First-principles data

formula & system & method & remark & result \\
\hline
($\bar{1}$11) surface of monoclinic HfO$_2$, originally clean, then dosed with 0.8 HF per nm² & recoil ejection of F from the surface, kick along the outward normal to the F atom, which has 2 F-Hf bonds to the surface and lies 0.81 Å below the highest atom, 1.31 nm² cell at 0 K, one trajectory after a recoil of 8.47 eV & r2SCAN molecular dynamics & the fragment may still share charge with the slab where its flight was stopped & sphere-integrated magnetic moment on the F after 5.91 fs 0.00 μB; sphere-integrated magnetic moment on the F after 12.35 fs 0.00 μB; sphere-integrated magnetic moment on the F after 18.33 fs 0.00 μB; sphere-integrated magnetic moment on the F after 26.37 fs 0.00 μB; sphere-integrated magnetic moment on the F after 35.26 fs 0.00 μB; sphere-integrated magnetic moment on the F after 44.26 fs 0.00 μB \\
Si0.5Ge0.5(100)-(2×1), with one H on each dimer atom, then modified (added HF: 3.3 per nm²) & recoil ejection of F from the surface, kick along the outward normal to the F atom, which has 1 F-Si bond to the surface and is outermost, 1.22 nm² cell at 0 K, one trajectory after a recoil of 8.195 eV & r2SCAN molecular dynamics & - & sphere-integrated magnetic moment on the F after 6.14 fs 0.00 μB; sphere-integrated magnetic moment on the F after 13.36 fs 0.00 μB; sphere-integrated magnetic moment on the F after 22.06 fs 0.00 μB; sphere-integrated magnetic moment on the F after 31.06 fs 0.38 μB; sphere-integrated magnetic moment on the F after 44.56 fs 0.48 μB; sphere-integrated magnetic moment on the F after 59.56 fs 0.53 μB \\